triclinic ZnAgGaSe2S [#1] by PET-OMat-S (machine-learned potential) → incompressibility 54 GPa
orthorhombic Sc4NS3 [#65] by r2SCAN → V/N 16.1 Å³/atom